Computed values

rearranged form of fluorinated monoclinic HfO2(-111), with F, after adsorbing 6.1 HF per nm², removal of one surface atom as H2O(g), 1.31 nm² cell
functional: RPBE//r2SCAN+rVV10
remark: not checked against measurements; a rebuilt layer, which a real surface needn't reach; an upper bound
removal energy (at the easiest site found, with any ligands taken from the surface): 0.75 eV

germanium (100) surface in the 2×1 reconstruction with one hydrogen atom bonded to each dimer atom, O atom (in C4H10AlO; bonded to C and Al) of the adsorbed product of the step Ge-H* + AlMe2(OiPr) → Ge-AlMe(OiPr)* + CH4, coverage 0.78 per nm²
functional: PBEsol ΔSCF on r2SCAN+rVV10 geometries
remark: not checked against measurements; the product may have lower forms
core-level O 1s binding-energy shift (relative to O bonded to C and Al in gaseous AlMe2(OiPr)): -1.05 eV

Sb_3/1T-SnS₂ (monolayer), lowest form found, unreacted with the surface
functional: DFT-PBEsol
remark: the same calculation in r2SCAN+rVV10 missed its lab check
binding energy per atom against isolated adatoms (positive if bound): 0.92 eV
energy to detach one atom as an isolated adatom: 1.74 eV
binding energy per atom against free atoms (positive if bound): 2.47 eV

Ta3N5 in Cmcm, Rh on Ta's site, on the 8f site with 6 N neighbours at a mean 2.09 Å
functional: DD-RSH-CAM
remark: less sure for a partly filled d or f shell; a charge may not be stable
transition level above valence band (+4/+3): 0.63 eV
transition level below conduction band (+4/+3): 1.68 eV
transition level above valence band (+3/+2): 0.69 eV
transition level below conduction band (+3/+2): 1.62 eV

β-Si₃N₄(10-10) (NH₂: 4.5 nm⁻², NH: 4.5 nm⁻²), etch step (*N)3SiF + HF(g) → (*N)2SiF2 + *NH (HF breaking the Si-N back bond), 1.32 nm² cell
functional: RPBE//r2SCAN+rVV10
remark: r2SCAN+rVV10 missed its lab check on barriers; a higher saddle may lie on the way
activation barrier (from the adsorbed state): 1.87 eV
transition-state energy (relative to the separated reactants): 1.27 eV
reverse barrier: 1.32 eV

first transition state in the aqueous cleavage of the Si-O bond of Si(OH)3-OSi(NH2)3 (a cluster model of silicon oxynitride) by HF2⁻, 3 further explicit waters, etchant at 1 mol/L, associative path; at this point: Si-F forms
functional: ωB97M-V/SMD//B3LYP-D4
Si-O Wiberg bond order (bond to the leaving group): 0.69
intrinsic atomic orbital charge on the central Si: 1.92 e
intrinsic atomic orbital charge on the leaving O: -1.01 e
Si-F Wiberg bond order (forming bond): 0.20

reactant complex of the gas-phase ligand exchange Ti(CH3)2CpCl + Al(CH3)3 → Ti(CH3)3Cp + Al(CH3)2Cl, singlet
functional: ωB97X-D3(BJ)
entropy at 298 K and 1 bar relative to the separated reactants: -167.8 J/(mol K)
total Hirshfeld charge on the first reactant's atoms: 0.26 e

MgZnO2 (Pmc21) with Si on 12.5% of the Mg sites (2.6×10²¹ cm⁻³), ordered alloy, periodic array of neutral dopants, at the undoped r2SCAN lattice, no spin-orbit coupling
functional: LAK on r2SCAN geometries
remark: the same calculation in HSE06 missed its lab check
theoretical change in the band gap on doping (between the host-like band edges): -0.148 eV

zircon-type ZrSiO₄, hydrogen–vacancy complex (Hᵢ–V_O), charge -2, spin 1/2, about C1 symmetry, nucleus: Si with 3 O at 1.70 to 1.72 Å, 2.75 Å from the atom with the most spin
functional: DD-PBE0 on HSE06 geometries
net spin on the atom (in its Voronoi cell): 0.056 electrons

(111) facet of In₂O₃ in the bixbyite structure, hydroxylated to 3.4 bridging OH per nm², N atom (in C12H33HfN4; bonded to 2 C and Hf; N-C 1.45 to 1.46 Å, N-Hf 2.07 Å; one of 2 alike) of reacted Hf(NEtMe)4 (turned into C12H33HfN4 (with H from the slab, on O)), coverage 0.56 per nm²
functional: PBEsol ΔSCF on r2SCAN+rVV10 geometries
remark: its lab check passed, but had no case like this; other products may be lower
core-level N 1s binding energy (from the vacuum level of the adsorbate-free surface, calibrated to one measured line): 402.37 eV

amorphous Ga-Zn-O with Ga:Zn = 1:5, O atom (bonded to 2 Ga and 2 Zn; 2.94 Å from the defect) at interstitial H (charge +1; as a hydroxyl; nearest metals Zn at 2.5 Å, Zn at 2.5 Å, Ga at 2.7 Å, Zn at 2.9 Å and Zn at 3.3 Å)
functional: DFT-r2SCAN
remark: such values missed their lab check; a learned potential made the glass; the sign means little, as η is near 1
quadrupole coupling C_Q of ¹⁷O: 2.71 MHz
field-gradient asymmetry η: 0.93

rutile GeO₂, gold-for-germanium substitution, charge 0, spin 1/2, about C2h symmetry, nucleus: O with 3 Ge at 1.87 to 1.90 Å, 4.47 Å from the atom with the most spin, mean of 4 alike
functional: DFT-HSE06
isotropic ¹⁷O hyperfine coupling a: -2.74 MHz
axial ¹⁷O hyperfine coupling b (A∥ = a + 2b): -1.59 MHz
quadrupole coupling eQVzz/h of ¹⁷O: 8.06 MHz
field-gradient asymmetry η: 0.15
net spin on the atom (in its Voronoi cell): 0.008 electrons
net p spin on the atom (in its PAW sphere): 0.007 electrons

bulk GaP (F-43m) in which Si substitutes for 6.25% of the P (N_Si = 1.5×10²¹ cm⁻³), periodic array of neutral dopants, at the undoped r2SCAN lattice, no spin-orbit coupling
functional: LAK on r2SCAN geometries
remark: not checked against measurements
number of free holes per dopant: 1

the second intermediate in the aqueous cleavage of the Ge-O bond of Ge(OH)3-OGe(OH)3 (a cluster model of GeO2) by water, 6 further explicit waters, in pure water, associative path; at this point: adduct
functional: ωB97M-V/SMD//B3LYP-D4
Ge-O Wiberg bond order (bond to the leaving group): 0.50
intrinsic atomic orbital charge on the central Ge: 1.72 e
intrinsic atomic orbital charge on the leaving O: -0.92 e

amorphous In-Ga-Zn oxide (In:Ga:Zn = 1:1:2), O atom (bonded to 1 In, 1 Ga and 2 Zn; to 1 Ga and 2 Zn without the defect; 3.62 Å from the defect) at interstitial H (charge -1; as a hydroxyl; nearest metals Zn at 2.5 Å, Zn at 2.6 Å, Ga at 2.7 Å, In at 2.9 Å and Zn at 3.0 Å)
functional: LAK on r2SCAN geometries
remark: such values missed their lab check; a learned potential made the glass; metals trap two of the electrons, and in HSE06 such forms are almost never as stable as charge +1; includes a lasting rearrangement of the glass
quadrupole coupling C_Q of ¹⁷O: -2.05 MHz

gas-phase dissociative ionization e⁻ + La(vinyl)3 → La(vinyl)2 + C2H3⁺ + 2 e⁻
functional: r2SCAN-D4//ωB97X-D3(BJ)
remark: not checked against measurements
thermochemical threshold energy at 0 K: 11.83 eV

fluorinated (-111) facet of m-HfO₂ carrying 18.3 F per square nanometre, reaction Hf* + 4 F* + 3 HBr(g) → Hf vacancy + HfFBr3(g) + 3 HF(g) at a top Hf atom (originally bonded to 6 F; already out on the surface, 6.3 Å from its lattice site), in a rebuilt form of the surface, 1.31 nm² cell
functional: HSE06-D3(BJ)//r2SCAN+rVV10
remark: r2SCAN+rVV10 missed its lab check on which materials etch; the surface has many rebuilt forms, and lower ones may exist; the surface is metastable, as it has a lower form
overall reaction energy per atom removed: 2.78 eV

Ga-Lu co-doped h-BN-like AlN (4.17% Ga, 4.17% Lu of cation sites), constrained to be planar, stress-free, one quasi-random Al44Ga2Lu2N48 cell
functional: DFT-r2SCAN
remark: not checked against measurements
lattice constant a: 3.321 Å
lattice constant c: 4.198 Å

amorphous In-Zn oxide (In:Zn = 5:1), O atom (neighbours In at 2.04 Å (which has 5 O), In at 2.07 Å (6 O), In at 2.11 Å (5 O)), defect-free, quenched sample 5, rearranged to a lower form, 1 eV broadening, energy scale calibrated to ZnO's measured peak
functional: r2SCAN with a full core hole
remark: such values missed their lab check; a learned potential made the glass
onset of the O K-edge absorption (where the cross-section reaches 0.25 Mb): 531.05 eV
centroid of the O K-edge absorption (over 528 to 548 eV): 538.52 eV
peak energy of the O K-edge absorption (1st of 4 peaks): 534.1 eV
peak energy of the O K-edge absorption (2nd of 4 peaks): 537.3 eV
peak energy of the O K-edge absorption (3rd of 4 peaks): 539.8 eV
peak energy of the O K-edge absorption (4th of 4 peaks): 542.4 eV

(110) face of bare tantalum, ordered monolayer of the carboxylic acid C12H24O3 (R-COOH → RCOO* + ½ H2, R = 11-hydroxyundecyl), 4.35 molecules per nm², 1 per cell
functional: optB88-vdW on rev-vdW-DF2 geometries
remark: this kind of calculation missed its lab check; such changes were mostly too negative; noisy by about 0.05 eV; a carboxylate has bent over, and binds through its carbon too
change in work function on coating: -1.12 eV

wurtzite AlN with Y on 8.33% of the cation sites, (0001) film at -1% biaxial strain, one quasi-random Al44Y4N48 cell, lowest unconstrained path found for polarization reversal in 48 formula units
functional: DFT-PBEsol
remark: not checked against measurements
switching barrier: 73.9 meV per formula unit

orthorhombic Sb₂Se₃ in Pnma, no. 62, magnesium in an interstitial position
functional: DD-RSH-CAM
remark: the guest may have taken a host atom's site
distance from the Mg atom to its nearest neighbour, Se (charge 0): 2.49 Å

amorphous Ga-Zn oxide (Ga:Zn = 2:1), O atom (bonded to 2 Ga; 3.50 Å from the defect) at an O vacancy (charge 0; the missing O was bonded to 2 Ga and 1 Zn; nearest metals Ga at 1.2 Å, Ga at 1.5 Å, Zn at 2.7 Å, Ga at 3.5 Å and Zn at 3.6 Å)
functional: LAK on r2SCAN geometries
remark: such values missed their lab check; a learned potential made the glass; includes a lasting rearrangement of the glass
quadrupole coupling C_Q of ¹⁷O: -4.80 MHz

GaN (gallium nitride), magnesium–beryllium complex (Mg_Ga–Be_Ga), charge -1, spin 1/2, about C1 symmetry, nucleus: Mg with 4 N at 2.01 to 2.21 Å, part of the defect, 2.21 Å from the atom with the most spin
functional: r2SCAN on HSE06 geometries
quadrupole coupling eQVzz/h of ²⁵Mg: 13.7 MHz
net spin on the atom (in its Voronoi cell): 0.025 electrons

gaseous Si(CH2SiMe3)F3, name: trifluoro(trimethylsilylmethyl)silane
functional: binary-encounter-Bethe (BEB) theory on Hartree-Fock orbitals with an ωB97M-V threshold
remark: this method missed its lab check
peak total electron-impact ionization cross section: 18.5 Å²

SiMe3(NMe2) adsorbed on fluorinated MgO(111), with 13.1 bridging F per nm², coverage 1.09 per nm², intact
functional: r2SCAN+rVV10
net Bader charge on the adsorbate: 0.03 e
vacuum level shift on adsorption: -0.12 eV

Y solute atom at a CSL interface of Cu(111) and Ru(0001), one solute atom per 0.72 nm², matched at 13:12 surface cells, rotated by 16.1°, Ru strained by -2.7% and -2.7%
functional: DFT-r2SCAN
remark: not checked against measurements; an idealized interface, with no sites tried inside the Ru; the conductor would break within itself first
free-surface segregation energy from a substitutional site in bulk Cu (negative if bound) (solute on the Cu fracture surface): -1.71 eV

cleavage of the Si–N bond of the silicon nitride cluster model SiF₃-NHSi(NH₂)₃ by H₃PO₄ in aqueous solution, 3 further explicit waters, etchant at 1 mol/L, a second alternative to the lowest path found, associative path
functional: ωB97M-V/SMD//B3LYP-D4
remark: this method missed its lab check; ωB97M-V's Si-N barriers are far below those from measured etch rates
Gibbs energy barrier at 25 °C (largest rise from the reactants or any minimum reached first): 40.5 kJ/mol

AlN (space group P6_3mc) doped with 6.7×10²⁰ cm⁻³ of Te replacing 1.39% of the N atoms, periodic array of neutral dopants, at the undoped r2SCAN lattice, site symmetry m, no spin-orbit coupling
functional: TASK on r2SCAN geometries
remark: not checked against measurements
shift of the valence band edge on doping (aligned at the host's cores): -0.113 eV
spectral weight kept by the valence band edge: 78 %
share of the valence band edge on Te: 3.0 %
spin splitting of the valence band edge (minority minus majority): 0.010 eV
shift of the conduction band edge on doping (aligned at the host's cores): -0.034 eV
spectral weight kept by the conduction band edge: 78 %

gaseous RuO2I, name: iododioxoruthenium
functional: binary-encounter-Bethe (BEB) theory on G0W0 levels//ωB97X-D3(BJ)
remark: not checked against measurements
electron-impact ionization rate coefficient (Maxwellian electrons, kT = 2 eV): 3.6e-16 m³/s
electron-impact ionization rate coefficient (Maxwellian electrons, kT = 3 eV): 2.9e-15 m³/s
electron-impact ionization rate coefficient (Maxwellian electrons, kT = 5 eV): 1.9e-14 m³/s
electron-impact ionization rate coefficient (Maxwellian electrons, kT = 10 eV): 9.2e-14 m³/s

WC in P-6m2, WC-type structure, in tension along [0001], other stresses relaxed
functional: DFT-PBEsol
remark: past the first instability in r2SCAN
true tensile stress (at 15% tensile strain): 91.4 GPa
true tensile stress (at 17.5% tensile strain): 99.0 GPa
true tensile stress (at 20% tensile strain): 104.1 GPa
true tensile stress (at 22.5% tensile strain): 107.0 GPa
true tensile stress (at 25% tensile strain): 108.6 GPa
true tensile stress (at 27.5% tensile strain): 109.5 GPa

splitting of chemisorbed Ni(C₂H₅)Cl into adsorbed Ni(C₂H₄)Cl and a hydrogen adatom on Al-terminated NiAl(100)
functional: harmonic transition-state theory on optB88-vdW//rev-vdW-DF2
remark: the same calculation in rev-vdW-DF2 missed its lab check on barriers; the barrier may be too low, as DFT didn't follow the whole path
log10 of the forward rate constant in s⁻¹ (200 °C): 9.3
log10 of the forward rate constant in s⁻¹ (300 °C): 9.9
log10 of the forward rate constant in s⁻¹ (400 °C): 10.4
log10 of the backward rate constant in s⁻¹ (300 °C, per site at unit coverages): 5.6